Calculated properties

At the DFT (r2SCAN) level, CuMoRu in I4mm, no. 107 shows a product of resistivity and electron mean free path in the ab plane of 9.900 10⁻¹⁶ Ω m² and a ρλ along the c-axis of 13.46 10⁻¹⁶ Ω m².

According to DFT (PBEsol), AgSrZn in P4/nmm, no. 129 has a product of resistivity and electron mean free path in the ab plane of 12.00 10⁻¹⁶ Ω m², a ρλ along the c-axis of 34.31 10⁻¹⁶ Ω m², a Poisson's ratio from the Hill-averaged bulk and shear moduli of 0.325, an aggregate compressional wave velocity VP of 3.187 km/s, a transverse elastic wave velocity in the polycrystal of 1.621 km/s and a θD from elastic constants of 185.3 K.

According to DFT (PBEsol), IrRu2Si3 in P4/mmm, no. 123 has a product of resistivity and electron mean free path in the ab plane of 10.48 10⁻¹⁶ Ω m², a ρλ along the c-axis of 14.22 10⁻¹⁶ Ω m² and a Poisson's ratio from the Hill-averaged bulk and shear moduli of 0.393.

According to DFT (r2SCAN), AgCuZr in I4mm, no. 107 has a product of resistivity and electron mean free path in the ab plane of 18.20 10⁻¹⁶ Ω m² and a ρλ along the c-axis of 64.02 10⁻¹⁶ Ω m².

At the DFT (r2SCAN) level, SnZr2 in I4/mmm, no. 139 shows a product of resistivity and electron mean free path in the ab plane of 43.44 10⁻¹⁶ Ω m² and a ρλ along the c-axis of 21.33 10⁻¹⁶ Ω m².

According to DFT (PBEsol), GaRu2Sc3 in P4/mmm, no. 123 has a product of resistivity and electron mean free path in the ab plane of 9.181 10⁻¹⁶ Ω m², a ρλ along the c-axis of 14.69 10⁻¹⁶ Ω m², a Poisson's ratio from the Hill-averaged bulk and shear moduli of 0.290, an aggregate compressional wave velocity VP of 5.525 km/s, a transverse elastic wave velocity in the polycrystal of 3.005 km/s and a θD from elastic constants of 390.4 K.

According to DFT (r2SCAN), fcc platinum (ε_biax = +1.5% in the (111) plane) has a product of resistivity and electron mean free path in the ab plane of 4.001 10⁻¹⁶ Ω m², a ρλ along the c-axis of 3.189 10⁻¹⁶ Ω m², an E(ε) − E(0) of 5.236 meV atom⁻¹ and a mean in-plane stress σ∥ (positive = tensile) of 3.889 GPa.

At the DFT (PBEsol) level, Mo3TaTi in I4mm, no. 107 shows a product of resistivity and electron mean free path in the ab plane of 6.004 10⁻¹⁶ Ω m², a ρλ along the c-axis of 9.764 10⁻¹⁶ Ω m², a Poisson's ratio from the Hill-averaged bulk and shear moduli of 0.344, an aggregate compressional wave velocity VP of 5.488 km/s, a transverse elastic wave velocity in the polycrystal of 2.677 km/s and a θD from elastic constants of 357.4 K.

At the DFT (PBEsol) level, AgAl2YZn in I4mm, no. 107 shows a product of resistivity and electron mean free path in the ab plane of 12.72 10⁻¹⁶ Ω m², a ρλ along the c-axis of 13.73 10⁻¹⁶ Ω m², a Poisson's ratio from the Hill-averaged bulk and shear moduli of 0.298, an aggregate compressional wave velocity VP of 5.137 km/s, a transverse elastic wave velocity in the polycrystal of 2.755 km/s and a θD from elastic constants of 344.9 K.

According to DFT (PBEsol), Zr2AgCu in P4mm (on the lattice of Ti2AgCu) has a product of resistivity and electron mean free path in the ab plane of 9.293 10⁻¹⁶ Ω m² and a ρλ along the c-axis of 11.26 10⁻¹⁶ Ω m².

At the DFT (r2SCAN) level, fluorite-type Ga2Pt (+2% [001] uniaxial strain, lateral dimensions fixed) shows a product of resistivity and electron mean free path in the ab plane of 8.408 10⁻¹⁶ Ω m², a ρλ along the c-axis of 7.827 10⁻¹⁶ Ω m², an E(ε) − E(0) of 3.166 meV atom⁻¹ and a tension-positive uniaxial stress of 2.903 GPa.

According to DFT (r2SCAN), CuGa2Ti in P4/mmm, no. 123 has a product of resistivity and electron mean free path in the ab plane of 16.59 10⁻¹⁶ Ω m² and a ρλ along the c-axis of 10.68 10⁻¹⁶ Ω m².